DFT results

The reaction Si-O + H2S → Si-SH + H-O of one molecule with one Si-O bond in porous methylated silica glass (SiCOH) containing two CH3 groups per three Si (modeled by Si₂₇C₁₈O₄₅H₅₄) (before the molecule approaches, at one typical 1.63 Å bond: attacked Si has 3 O and 1 C neighbours, leaving O has 2 Si neighbours at 143° to the bond) was studied in r2SCAN+rVV10 (remark: the glass is a bond-switching model), where its Bader charge of the attacked Si equals 3.16 e and its Bader charge of the leaving O equals -1.65 e.